{"formula": "In₃Sn₄O₁₂ (indium tin oxide)", "sg": "R3, No. 146", "xc": "DFT (r2SCAN)", "misfit strain for the best simple symmetry-preserving match to SrTiO₃(111) [%]": 0.2}